Calculated properties

| Formula | Symmetry | Theory | Remark | Theoretical bandgap energy [eV] |
|---|---|---|---|---|
| sodalite-type Sr4Al6O12(SO4) | I-43m | DFT-HSE06 | - | 5.7 |
| Ba2SmInS5 | Cmc21 | DFT-HSE06 | 4f levels left out | 2.6 |
| monoclinic Ba4SbAsI2 | P2/m | DFT-HSE06 | - | 1.5 |
| tetragonal CrMn2Zn intermetallic | P4/mmm | DFT-r2SCAN | - | 0.0 |
| rhombohedral calcium iridium fluoride CaIrF6 | R-3 | DFT-HSE06 | - | 2.1 |
| hexagonal ScCu2Al3 intermetallic | P6/mmm | DFT-r2SCAN | - | 0.0 |
| monoclinic C2H10O3S | P2_1/c | r2SCAN+rVV10 | - | 5.2 |
| Ba(SCN)2 | C2/c | GW (G0W0@r2SCAN) | - | 6.7 |